First-principles data

When the As_Mg–Mg_As double antisite in orthorhombic Mg2AsN3 (space group Cmc21) (charge: 0) is calculated with r2SCAN, the E_f (close antisite pair) is 3.71 eV.

When H_i in fibrous red phosphorus is calculated with r²SCAN+rVV10 with HSE06 band edges, the ZPL energy for hole capture by the -1 charge state is 1.44 eV, the lattice relaxation energy for hole capture by the -1 charge state is 0.28 eV, the emission peak energy for radiative hole capture in charge state -1 is 1.16 eV and the emission linewidth at 300 K for hole capture by the -1 charge state is 0.31 eV.

When Va_O in rhombohedral GaAl7O12 (space group R-3) (site (0.0, 0.16, 0.25), multiplicity 18, Wyckoff letter f) is calculated with r²SCAN with HSE06 band edges (remark: further charges may be stable), the E(+2/+1) - E_VBM is 3.44 eV, the E_CBM - E(+2/+1) is 3.96 eV, the E(+1/0) - E_VBM is 4.00 eV, the E_CBM - E(+1/0) is 3.40 eV, the E(0/-1) - E_VBM is 7.19 eV and the E_CBM - E(0/-1) is 0.21 eV.

When Tl vacancy in LiTlHPO3 (space group C2) is calculated with r²SCAN+rVV10 with HSE06 band edges (remark: further charges may be stable), the ZPL energy for hole capture by the -2 charge state is 4.94 eV, the lattice relaxation energy for hole capture by the -2 charge state is 0.89 eV, the mean phonon energy ħω for hole capture at q = -2 is 40 meV, the classical NMP hole-capture barrier (initial charge state -2) is 4.59 eV, the emission peak energy for radiative hole capture in charge state -2 is 4.05 eV and the emission linewidth at 300 K for hole capture by the -2 charge state is 0.55 eV.

We ran r2SCAN on Mo in dilute solid solution in hexagonal HfRhGa (space group P-62m) (remark: it replaces Rh; with a chemical potential of -1.41 eV for the replaced atom) and found that its enthalpy of dissolution of the solute from its elemental form is 0.79 eV.

We ran r²SCAN with HSE06 band edges on F on O's site in Ruddlesden-Popper Sr2TiO4 (space group I4/mmm) (site 4e at 0 0 0.16) (remark: Its formation energy is below zero at every Fermi level, so either the crystal takes up this defect in bulk, or a competing phase that would limit it isn't listed) and found that its E(+1/0) - E_VBM is 3.52 eV and its E_CBM - E(+1/0) is 0.00 eV.

We ran r²SCAN with HSE06 band edges on Te_Sb in half-Heusler DyPtSb (at the allowed chemical potentials that minimize its formation energy) and found that its defect formation energy E^f for a mid-gap Fermi level is 0.72 eV.

We ran r²SCAN+rVV10 on trigonal Bi3SeCl7 (space group P3m1) and found that its energy cost of exfoliation per unit area (ΔE_exf) is 10.4 meV/Å^2, its exfoliation energy per atom is 53 meV/atom and its exfoliation energy E_exf referenced to a more stable stacking sequence is 11.1 meV/Å^2.

We ran r²SCAN+rVV10 on monoclinic Ba2GeSe4 (space group P21/m) and found that its hull distance is 0.0 meV/atom, its cohesion energy is 4.36 eV per atom and its crystal density is 5.13 g/cm3.

When monoclinic Ge5Te6(131) surface (space group C2/m) (Ge5Te6-terminated, with Ge5Te6 beneath) is calculated with r²SCAN+rVV10, the surface energy γ is 0.35 J/m2.

We ran r²SCAN with HSE06 band edges on Cl on O's site in GeAs2O4 (space group P21/c) (site 4e at 0.46 0.11 0.75, in the growth that favours it most) (remark: further charges may be stable) and found that its defect formation energy E^f for a mid-gap Fermi level is 1.49 eV.

When Cr3S4-type FeTi2S4(20-1) surface (space group C2/m) (S-terminated, with Ti beneath) is calculated with r2SCAN, the surface relaxation Δz of the outer S atoms (relative to the slab center, outward positive) is 0.06 Å.

We ran HSE06 on Si on Hf's site next to Sr on Hf's site in HfZrO4 (space group Pc) (an ordered alloy) (remark: the host may rearrange around Si_Hf–Sr_Hf(0)) and found that its binding energy of the complex (positive = bound) for (Si_Hf-Sr_Hf)^{×} formed from Si_Hf^{×} + Sr_Hf^{×} is 1.69 eV.

We ran HSE06 on trigonal KCaBe2(BO3)2F(11-20) surface (space group P-31c) (O-terminated, with O and O beneath, from the bulk band edges) and found that its electron affinity (EA) is 1.55 eV.

We ran HSE06 on Va_Sr in rhombohedral Ba2SrTeO6 (space group R-3) and found that its E(+1/-2) - E_VBM is 1.24 eV and its E_CBM - E(+1/-2) is 4.04 eV.

When the Hf_Zr–Al_Zr complex in monoclinic zirconia (space group P21/c) is calculated with PBE0 (remark: the host may rearrange around Al_Zr–Hf_Zr(+1)), the E(+1/0) - E_VBM is 0.92 eV.

When Va_Sn in monoclinic Rb2Hg2SnTe4 (space group C2/m) is calculated with r²SCAN+rVV10 with HSE06 band edges (remark: further charges may be stable), the no. of unpaired e⁻ (charge -1) is 1 and the no. of unpaired e⁻ (charge -2) is 0.00.

We ran DD-RSH-CAM on Zr_Y in orthorhombic SrY2O4 (strontium yttrium oxide) (space group Cmcm) (remark: further charges may be stable) and found that its E(+1/0) - E_VBM is 5.61 eV and its E_CBM - E(+1/0) is 0.55 eV.

When a self-trapped electron polaron in monoclinic CdPtGeO5 (space group C2/c) is calculated with r2SCAN, the polaron self-trapping energy is 0.24 eV, the trap level below the conduction band edge is 1.11 eV, the lattice distortion energy is 0.87 eV and the barrier height for site-to-site hopping is 0.24 eV.

We ran r²SCAN+rVV10 with HSE06 band edges on O on Bi's site in Ca5Bi3F (space group I4/mcm) (site 8h at 0.34 0.84 0) and found that its no. of unpaired e⁻ (charge +1) is 0.00 and its no. of unpaired e⁻ (charge 0) is 1.

We ran r2SCAN on the Sn_Si–N_O complex in α-quartz silica and found that its binding energy of the complex (positive = bound) for (N_O-Sn_Si)^{×} formed from N_O^{×} + Sn_Si^{×} is 0.30 eV.

When the (001) surface of Ca3InN3 (space group Cmcm) (ending in Ca3InN3 over Ca3InN3, from the bulk band edges) is calculated with r2SCAN, the electron affinity (EA) is 3.13 eV.

When Mg on Y's site in YAuS2 (space group R-3m) (in the growth that favours it most) is calculated with r²SCAN+rVV10 with HSE06 band edges, the defect formation energy E^f for a mid-gap Fermi level is 0.08 eV.

When the (10-11) surface of Zr3Pt4 (space group R-3) (ending in Pt over Zr2Pt) is calculated with r2SCAN, the workfunction is 4.35 eV.

When hexagonal ScCrC2 (space group P63/mmc) is calculated with r2SCAN, the calculated band gap is 0.00 eV.

We ran r2SCAN on stannite-type copper cobalt tin selenide(112) surface (terminated by 0.5 Se (out of 3 Se), with Cu2CoSn beneath, from the bulk band edges) and found that its electron affinity (EA) is 4.48 eV.

We ran r2SCAN on the (021) surface of Mn3B (space group Cmcm) (ending in Mn over MnB) and found that its surface relaxation Δz of the outer Mn atoms (relative to the slab center, outward positive) is 0.05 Å.

When Va_As in tetragonal AgAl3As2Te2 (space group P-4m2) is calculated with HSE06 (remark: further charges may be stable), the E(+1/-1) - E_VBM is 0.39 eV and the E_CBM - E(+1/-1) is 1.14 eV.

We ran r2SCAN on orthorhombic Sr2ZnHfS5(100) surface (space group Cmc21) (terminated by half a plane of Sr2ZnHfS5, with Sr2ZnHfS5 beneath, from the bulk band edges) and found that its electron affinity (EA) is 3.79 eV.

We ran r²SCAN+rVV10 on stannite Cu2HgSiTe4(101) surface (terminated by half a plane of Hg, with Te beneath) and found that its average surface stress (fxx + fyy)/2 (positive in tension) is -0.1 N/m.

When Ca_Sb in weberite calcium pyroantimonate (Wyckoff position 4d (0.25, 0.25, 0.75), growth conditions most favorable for the defect) is calculated with r²SCAN with HSE06 band edges (remark: further charges may be stable), the defect formation energy at the valence band maximum (q = -1) is 7.44 eV, the defect formation energy at the valence band maximum (q = -2) is 8.17 eV and the defect formation energy at the valence band maximum (q = -3) is 10.14 eV.

When the H_i–Li_Al complex in AlN (aluminum nitride) is calculated with HSE06 (remark: another spin is within 0.1 eV), the net spin moment at charge +1 is 2 μB.